Al2Nb7HfC6 (space group P3m1), B_C defect (site 6 of 6), 16.7% B
functional: rMS-RPBEl
density of states within about 0.4 eV of the Fermi level: 0.245 states/eV per atom

Al4InSc3N8 (space group Cm)
functional: HSE06
theoretical widest gap near the Fermi level: 2.369 eV
theoretical gap between filled and empty levels: 2.369 eV

Sr2AgGa (space group Amm2)
functional: MACE-MPA-0 (machine-learned potential)
remark: doubtful: it relaxed to a cell whose proportions differ from the given one's by over 8%
volume: 31.6 Å³/atom

Au3Ag6In2 (space group C2/m), (001) surface, 10.1 Å film
functional: PBEsol
remark: doubtful
density of states within about 0.2 eV of the Fermi level: 0.301 states/eV per atom

Al2Au4Sr3 (space group C2/m), Pt_Au defect (3-fold site), 1 in 12
functional: AM05
density of states within about 0.4 eV of the Fermi level: 0.533 states/eV per atom

Ni8Ir2Fe (space group C2/m), (110) face, 3.4 Å film
functional: r²SCAN
density of states within about 0.2 eV of the Fermi level: 1.077 states/eV per atom
spin polarisation near the Fermi level: -66.75 %
largest spin moment on one atom: 3.241 μB

CoKRb2H6 (space group Fm-3m), (110) face, 11.7 Å film
functional: r²SCAN
surface energy: 0.44 J/m2

Cu2Co5 (space group Immm)
functional: PBEsol
longitudinal speed of sound in a polycrystal: 6.036 km/s
transverse speed of sound in a polycrystal: 3.175 km/s
elastic Debye temperature: 480.5 K

Ga2In3Mg4 (space group C2/m), neutral V_In defect (next to 3 Ga, 2 In and 7 Mg), 36-atom cell
functional: r2SCAN+SOC
density of states within about 0.4 eV of the Fermi level: 0.369 states/eV per atom

Pb2CaO2Cl2, neutral V_O defect in a sheet, 35-atom cell
functional: HSE06
electron affinity: 2.86 eV

Ru3TaSi2 (space group P4/mmm), neutral Ta_Ru defect (14-fold site), 24-atom cell, from the pure elements
functional: MACE-MPA-0 (machine-learned potential)
defect formation energy: 1.50 eV

Pt2SSe3 (space group P21/m)
functional: r2SCAN+D3(BJ)
mean spacing of the layers: 5.263 Å